Simulation summary

CCSD(T)//ωB97X-D3(BJ) predicts that the gas-phase ion-pair formation e⁻ + HfCpMe → HfMe⁺ + Cp⁻ + e⁻ (remark: not checked against measurements) has a thermochemical onset at 0 K of 9.00 eV.

ωB97M-V//ωB97X-D3(BJ) predicts that the dissociation of an isolated RuH₂(CO)₂ molecule into RuH(CO)₂ and H⁻ upon capture of a free electron (remark: not checked against measurements) has a thermochemical onset at 0 K of 2.14 eV.

B2GP-PLYP-D3(BJ)//ωB97X-D3(BJ) predicts that the gas-phase dissociative ionization e⁻ + SnMe3(NC4H8) → SnMe3 + NC4H8⁺ (rearranged) + 2 e⁻ (ligand: pyrrolidino) (remark: not checked against measurements) has a thermochemical onset at 0 K of 7.94 eV.

ωB97M-V//ωB97X-D3(BJ) gives the dissociation of an isolated MoSCl₃ molecule into MoCl₃ and S⁻ upon capture of a free electron (remark: not checked against measurements; unsure, as CCSD(T) disagrees) a thermochemical onset at 0 K of 1.63 eV.

PBE0-D3(BJ)//ωB97X-D3(BJ) predicts that the gas-phase dissociative ionization e⁻ + GaH2(NMe2) → GaH(NMe2)⁺ + H + 2 e⁻ (remark: not checked against measurements) has a thermochemical onset at 0 K of 9.92 eV.

r2SCAN-D4//ωB97X-D3(BJ) gives the gas-phase electron-impact dissociative ionization e + PF₃ → PF₂⁺ + F + 2e (remark: not checked against measurements) a thermochemical onset at 0 K of 14.55 eV.

PBE0-D3(BJ)//ωB97X-D3(BJ) predicts that the gas-phase ion-pair formation e⁻ + NiBr(NH2) → NiBr⁺ + NH2⁻ + e⁻ (remark: not checked against measurements; a ground state's spin is unsure) has a thermochemical onset at 0 K of 11.36 eV.

ωB97M-V//ωB97X-D3(BJ) predicts that the gas-phase ion-pair formation e⁻ + c-C4H2F4 → C4HF4⁺ (SMILES FC1(F)[C]=CC1(F)F) (rearranged) + H⁻ + e⁻ (parent molecule: 3,3,4,4-tetrafluorocyclobutene) (remark: not checked against measurements) has a thermochemical onset at 0 K of 11.80 eV.